{"formula": "freestanding (110)-oriented rutile TiO2 (P42/mnm) film 6 cation layers thick", "case": "2×1 cell, bare, doped with 1 Be for Ti and 1 O vacancy per 38 Å² cell, dopants in the second cation layer", "xc": "r2SCAN on r2SCAN+rVV10 geometries", "remark": "not checked against measurements", "solution energy (taking up wurtzite BeO and giving off rutile TiO2) [eV per Be]": 2.176, "change in vacuum-level offset upon doping (face nearer the dopants minus far face) [eV]": 0.06}